Calculations on InGa$_{3}$BNP$_{4}$ [Cm] with r2SCAN meta-GGA (remark: doubtful: it includes the strain energy of another functional's geometry) yield an enthalpy of mixing ΔH$_{mix}$ from the Cm end members Ga$_{4}$BNP$_{4}$ and In$_{4}$BNP$_{4}$ of 16.15 meV per atom.